{"formula": "gas-phase dissociative electron attachment e⁻ + SnH3(iPr) → SnH3 + iPr⁻", "xc": "CCSD(T)//ωB97X-D3(BJ)", "remark": "not checked against measurements", "minimum energy thermochemically required for the reaction at 0 K [eV]": 2.87}
{"formula": "amorphous In-Ga-Zn oxide (In:Ga:Zn = 3:1:2)", "case": "Ga atom (bonded to 4 O; 2.82 Å from the defect) at interstitial H (charge +1; as a hydroxyl; nearest metals In at 2.6 Å, In at 2.7 Å, In at 2.8 Å, Ga at 2.8 Å and In at 2.9 Å)", "xc": "r2SCAN meta-GGA", "remark": "not checked against measurements; a learned potential made the glass; without the cell's charged background, about 0.2 eV higher per unit of positive charge; with the core hole its sign may differ", "initial-state Ga 1s core-level shift (CLS) from the mean Ga binding energy in the defect-free film [eV]": -0.04, "initial-state ΔBE(Ga 1s) vs. the same atom without the defect [eV]": 0.21}
{"formula": "C5H5 overlayer on Al-terminated Al3Ti(110)", "case": "cell cross-section 1.87 nm^2", "xc": "rev-vdW-DF2", "remark": "not checked against measurements", "mean energy of formation per adsorbate from CH4(g) and H2(g) at 0.5 per nm² [eV]": 5.18, "mean energy of formation per adsorbate from CH4(g) and H2(g) at 1.1 per nm² [eV]": 5.18, "mean energy of formation per adsorbate from CH4(g) and H2(g) at 1.6 per nm² [eV]": 5.19, "mean energy of formation per adsorbate from CH4(g) and H2(g) at 2.1 per nm² [eV]": 5.19, "mean energy of formation per adsorbate from CH4(g) and H2(g) at 2.7 per nm² [eV]": 5.28, "mean energy of formation per adsorbate from CH4(g) and H2(g) at 3.2 per nm² [eV]": 5.36}
{"formula": "aqueous species Ru(OH)5(H2O)⁻", "case": "octahedral, S = 1", "xc": "ωB97M-V/SMD//B3LYP-D4 with 12 explicit outer waters", "average total IAO charge on the outer-sphere water molecules [e]": -0.43}
{"formula": "amorphous In-Ga oxide (In:Ga = 1:1)", "case": "Ga atom (bonded to 4 O at 1.84 to 1.90 Å) (the higher in coupling of 2 such), defect-free, quenched sample 1", "xc": "r2SCAN with semicore states", "remark": "such values missed their lab check; a learned potential made the glass", "nuclear quadrupole coupling constant C_Q of ⁷¹Ga [MHz]": -9.1}
{"formula": "dissociative attachment process e + TiF3(OH) → F + TiF2(OH)⁻ in the gas phase", "xc": "ωB97M-V//ωB97X-D3(BJ)", "remark": "not checked against measurements", "minimum energy thermochemically required for the reaction at 0 K [eV]": 4.89}
{"formula": "amorphous InGaZnO4 of low density (4.75 g/cm³)", "case": "O atom (bonded to 1 In, 1 Ga and 1 Zn; 3.05 Å from the defect) at interstitial H (charge -1; as H on metal; nearest metals Ga at 1.5 Å, Ga at 3.2 Å and In at 4.0 Å)", "xc": "HSE06 on r2SCAN geometries", "remark": "such values missed their lab check; a learned potential made the glass; usually not the lowest form at this charge", "¹⁷O quadrupole coupling C_Q (eQV_zz/h) [MHz]": 6.00}
{"formula": "the reaction NH3* + Cl* → NH2* + HCl* on Si-terminated hexagonal MoSi2(10-11)", "xc": "harmonic transition-state theory on r2SCAN+rVV10//rev-vdW-DF2", "remark": "the same calculation in rev-vdW-DF2 missed its lab check on barriers; the barrier may be too low, as DFT didn't follow the whole path", "log10 of the forward rate coefficient in s⁻¹ per surface site at 200 °C, for unit coverages of the reactants": -2.2, "log10 of the forward rate coefficient in s⁻¹ per surface site at 300 °C, for unit coverages of the reactants": 0.5, "log10 of the forward rate coefficient in s⁻¹ per surface site at 400 °C, for unit coverages of the reactants": 2.5, "log10 of the reverse rate constant in s⁻¹ at 300 °C, per site at unit coverages": 6.2}
{"formula": "tetragonal (P4mm) PbTiO3(001) sandwiched between short-circuited V(001) electrodes", "case": "17 cation planes thick, ending in TiO2, bcc V strained to fit the film, abrupt single-domain model, planes counted from the interface that the polarization points away from", "xc": "r2SCAN+rVV10", "remark": "not checked against measurements; the electrode is strained by up to 7.9%", "Fermi-level density of states of cation layer 1 [per eV per cation]": 0.39, "Fermi-level density of states of cation layer 2 [per eV per cation]": 0.0064, "Fermi-level density of states of cation layer 3 [per eV per cation]": 0.20, "Fermi-level density of states of cation layer 4 [per eV per cation]": 0.0019, "Fermi-level density of states of cation layer 5 [per eV per cation]": 0.15, "Fermi-level density of states of cation layer 6 [per eV per cation]": 0.0019}
{"formula": "gas-phase ion-pair formation e⁻ + SiMe(NHMe) → Si(NHMe)⁺ + CH3⁻ + e⁻", "xc": "B2GP-PLYP-D3(BJ)//ωB97X-D3(BJ)", "remark": "not checked against measurements", "minimum energy thermochemically required for the reaction at 0 K [eV]": 9.66}
{"formula": "amorphous TiO2 film surface with an areal OH density of 4.1/nm²", "case": "reaction C5H13O2Si* + H* → C3H8 + C2H6O2Si* at a full inhibitor layer of trimethoxy(propyl)silane (bound by Si(nPr)(OMe)3 + H* → SiC5H13O2* + CH4O; 2.0 per nm²), simulation cell cross-section 1.46 nm²", "xc": "r2SCAN+rVV10", "remark": "one patch of a glass that a learned potential made; other bonds change too", "Bader charge of the reacting O atom at the transition state [e]": -1.33, "Bader charge of the reacting H atom at the transition state [e]": 0.47, "Bader charge of the reacting Si atom at the transition state [e]": 3.27, "Bader charge of the reacting C atom at the transition state [e]": -0.62}
{"formula": "hydroxylated monoclinic HfO2(-111) bearing 2.3 μ1-OH, 2.3 bridging OH and 2.3 H2O per nm²", "case": "etch step *Hf + *OH + HF(g) → *Hf-F + H2O(g) (HF turning OH into H2O), 1.31 nm^2 surface supercell", "xc": "RPBE//r2SCAN+rVV10", "remark": "not checked against measurements; a better way to the gas may need less", "desorption energy (E_des) of the gas-phase product [eV]": 0.38}